compound, space group, method, B_0 [GPa]
silver aluminium telluride (AgAlTe₂), P-3m1, DFT (PBE), 53